Formula	Space group	Case	Method	Remark	Formation energy [eV]
Ti₂MnRh₂CuGa₂	P4̄m2, no. 115	neutral Mn antisite on the Ga site (Mn_Ga), supercell size: 32 atoms, reference: pure elements	PBEsol	-	1.62
NiAl12	Im-3	neutral Ni vacancy, 52-atom cell, Ni-rich	rev-vdW-DF2	doubtful: it includes the strain energy of another functional's geometry	1.83